Simulation summary

O9Ru2Sr3 (No. 166), (10-14) surface plane by r²SCAN => adsorption energy of whole H2 in r2SCAN -0.08 eV
Ga2S3 (gallium(III) sulfide) (No. 108) by r²SCAN => hole self-trapping energy 0.30 eV, depth of the self-trapped hole's level 0.80 eV
Cs2ZnGeSe4 (C2) by r²SCAN => bulk modulus 14 GPa
CoO2 (cobalt dioxide) (No. 162) by r2SCAN+U+rVV10 (remark: the magnetic order is undecided) => largest atomic moment 2.79 μB, magnetisation 0.00 T
BaBe3O4 (No. 190) by r²SCAN => density 4.39 g/cm³, energy above competing phases 9 meV/atom, cohesive energy 6.04 eV/atom
AlGeSe (No. 166) by r²SCAN => electronic permittivity by r2SCAN 7.72
CsRbIn2Sb2Te2 (P21/c) by r2SCAN+rVV10 => density 4.76 g/cm³, cohesive energy 2.84 eV/atom
GaGe4InN8Na2 (No. 81) by r2SCAN+rVV10 => shear modulus 73 GPa, Young's modulus 191 GPa